Simulation summary

Cu$_2$Au$_2$In$_5$Sn$_3$ (space group Fmm2, #42)
functional: BEEF-vdW
remark: doubtful: it includes the strain energy of another functional's geometry
mixing energy relative to Au$_4$In$_5$Sn$_3$ and Cu$_4$In$_5$Sn$_3$ in the I-42m structure: 5.859 meV per atom